Calculated properties

A surface Si atom (bonded to Si and 2 Ge, and to Si of the adsorbate; level with the adsorbate-free surface's top heavy atom) beside the adsorbed product of the step Si-H* + SiH3(NiPr2) → Si-SiH3* + HNiPr2 on dimerized (100) surface of Si0.5Ge0.5 with (2×1) periodicity and one hydrogen atom adsorbed on each dimer atom (coverage 0.82 per nm²) was studied in HSE06 ΔSCF on r2SCAN+rVV10 geometries (remark: its lab check passed, but had no case like this; one random arrangement of the alloy; the product may have lower forms), where its core-level Si 2p3/2 binding energy (from the vacuum level of the adsorbate-free surface, calibrated to one measured line) equals 104.03 eV and its core-level Si 2p3/2 binding-energy shift (relative to the substrate's own line) equals 0.03 eV.
An ordered monolayer of the alkyne C12H5F17 (R-C≡CH → RCC* + ½ H2, R = 1H,1H,2H,2H-perfluorodecyl) on Ag(111) (clean surface) (3.47 molecules per nm², 1 per cell) was studied in rev-vdW-DF2 (remark: this kind of calculation missed its lab check; such changes were mostly too negative), where its change in work function on coating equals 0.41 eV.
Within r2SCAN+rVV10, a short-circuited stack of SrO-ended SrRuO3(001) bottom electrode, tetragonal P4mm BaTiO3 (001) film and SrO-ended SrVO3(001) top electrode (17 cation planes thick, ending in TiO2, cubic perovskite SrRuO3 and cubic perovskite SrVO3 strained to fit the film, abrupt single-domain model, polarized away from the top interface) (remark: the same calculation in HSE06 missed its lab check; sensitive to spin; a band edge is near the Fermi level in r2SCAN+rVV10, so carriers may spill into the film) is found to have an electron barrier (interface that the polarization points away from) of 0.55 eV, an electron barrier (interface that the polarization points toward) of 0.20 eV, a hole barrier (interface that the polarization points away from) of 1.67 eV and a hole barrier (interface that the polarization points toward) of 2.02 eV.
Within r2SCAN on HSE06 geometries, Sr on Ga's site in beta-Ga2O3 (C2/m) (charge +2, spin 3/2, on the Ga site with 6 O at a mean 2.00 Å, about Cs symmetry, nucleus: Ga with 4 O at 1.83 to 1.92 Å, 4.67 Å from the atom with the most spin, mean of 2 alike) (remark: a lower, rearranged state exists; a state with opposed spins is lower; the ground state is unsure) is found to have a net spin on the atom (in its Voronoi cell) of -0.004 electrons.
Si–Ge bond cleavage in Si(GeH3)(OH)2-GeH3 (a cluster model of SiGe) by HF2⁻ in aqueous solution (6 further explicit waters, etchant at 1 mol/L, associative path) was studied in r2SCAN-D4/SMD//B3LYP-D4 (remark: this method missed its lab check; the change with temperature is unreliable; ωB97M-V's barriers for Ge and SiGe are far above those from measured etch rates), where its log10 of the Eyring rate per bond in s⁻¹ (80 °C, 1 mol/L of etchant) equals 4.2.
P42/nmc ZrO2 with 1.56% of the anion sites occupied by N and 1.56% by H (stress-free, Zr32O62NH cell) was studied in r2SCAN+rVV10, where its effective coordination number of N equals 3.7 and its mean bond length of N equals 2.136 Å.
The band of the bend of OH bonded to Si (the highest in wavenumber of 3 such; one mode per cell) at the reacting site before the step O-H* + SiMe3(NC4H8) → O-SiMe2(NC4H8)* + CH4 on amorphous SiO2 surface with 4.1 OH groups per nm² (1.5 nm² cell) was studied in rev-vdW-DF2 (remark: not checked against measurements; one small patch, and a learned potential made the glass), where its infrared intensity (per cell, field normal to the surface) equals 14 km/mol.
C on Si's site next to C on Si's site in beta-Si3N4 (P63/m) (net spin 1 μB at charge -1 and 0 μB at charge -2, in a metastable form at charge -2) was studied in HSE06 hybrid DFT (remark: one charge is never the lowest (negative U)), where its transition level above valence band (-1/-2) equals 4.56 eV and its transition level below conduction band (-1/-2) equals 1.21 eV.
the ML ZrS2/ML Al2Se3 vdW heterostructure (Al2Se3 in the polar α-In2Se3 phase) (1×1 on 1×1 cells, the polar layer strained to fit, as the polar layer's dipole switches from away from ZrS2 to toward it) was studied in rev-vdW-DF2 with spin-orbit coupling (remark: not checked against measurements; rough, as the gap is nearly or fully closed), where its change in the valence band offset (ZrS2's edge minus the polar layer's) equals -0.947 eV, its change in the conduction band offset (ZrS2's edge minus the polar layer's) equals -1.005 eV and its change in the mean electrostatic potential at ZrS2's atoms relative to the polar layer's equals 0.976 V.
A H–Ta defect pair (H_i–Ta_Hf) in ferroelectric orthorhombic HfO2 (charge -3, spin 1/2, about C1 symmetry, nucleus: Hf with 8 O at 2.03 to 2.61 Å, 3.65 Å from the atom with the most spin) was studied in HSE06 hybrid DFT (remark: hardly checked against measurements for such a metal; the electron may be partly the host's own; the isotropic part lacks core polarization), where its isotropic ¹⁷⁷Hf hyperfine coupling a equals 17.9 MHz and its axial ¹⁷⁷Hf hyperfine coupling b (A∥ = a + 2b) equals 0.46 MHz.
thermal ALD of W on W(110) from W(CO)6, then CH3OH (doses: 10 Pa for 2 s then 100 Pa for 10 s, with 5 s purges) was studied in a mean-field microkinetic model on RPBE//rev-vdW-DF2 (worse than guessing on published processes) (remark: this model missed its lab check; the model has no sink for the precursor's carbon, so any that stays limits growth; saturation is unsure, as dense layers rebuild the surface; no growth of W, with solid C favoured; that may be false, as this functional puts deposition too far uphill), where its net W growth per cycle (200 °C) equals 0.00 atoms/nm², its net W growth per cycle (300 °C) equals 0.00 atoms/nm² and its net W growth per cycle (400 °C) equals 0.00 atoms/nm².
A Zn dopant on a Si site in zinc blende SiC (3C polytype, charge 0, spin 1, about C3v symmetry, nucleus: C with 4 Si at 1.89 to 1.90 Å, 2.96 Å from the atom with the most spin, mean of 6 alike) was studied in DD-PBE0 on HSE06 geometries, where its isotropic ¹³C hyperfine coupling a equals 5.14 MHz, its axial ¹³C hyperfine coupling b (A∥ = a + 2b) equals 2.64 MHz and its net spin on the atom (in its Voronoi cell) equals 0.047 electrons.
Within TASK, an N vacancy near the interface of SiO2 on Si3N4 (model 2) (4.9 Å into the amorphous Si3N4 from interface 2, at a site bonded to 3 Si) (remark: one site in one model; shallow levels aren't counted; its rebonding leaves an atom further out short of a bond) is found to have a stable charge with the Fermi level at the VBM of amorphous Si3N4 of 3 e and a stable charge with the Fermi level at the CBM of amorphous Si3N4 of -3 e.
Within r2SCAN+rVV10, a short-circuited Ru(0001)/wurtzite Al0.67Sc0.33N(0001)/Ru(0001) capacitor (8 cation planes thick, ordered alloy with zigzag chains of the rarer cation, hcp Ru strained to fit the film, abrupt single-domain model, polarized from bottom to top, with one N moved from the film's outermost layer into the electrode at the bottom interface, one per 83 Å², neutral cell, planes counted from the interface that the polarization points away from) (remark: not checked against measurements) is found to have an out-of-plane polar cation-anion offset in cation plane 1 of 0.46 Å, an out-of-plane polar cation-anion offset in cation plane 2 of 0.50 Å, an out-of-plane polar cation-anion offset in cation plane 3 of 0.51 Å, an out-of-plane polar cation-anion offset in cation plane 4 of 0.52 Å, an out-of-plane polar cation-anion offset in cation plane 5 of 0.52 Å and an out-of-plane polar cation-anion offset in cation plane 6 of 0.51 Å.
Within rev-vdW-DF2, NH3 adsorbed on Mo(110) precovered with 1.1 PhMe per nm² (1.75 nm² cell) (remark: this method missed its lab check on clean surfaces) is found to have an adsorption energy (negative if bound) of -0.94 eV.
the bimolecular gas-phase insertion step GeH2 + TaCl5 → Ta(GeH2Cl)Cl4 was studied in ωB97X-D3(BJ) (remark: the bond is only partly broken in the product), where its Hirshfeld charge on the Ta in the product equals 0.46 e and its Hirshfeld charge on the Ge in the product equals 0.21 e.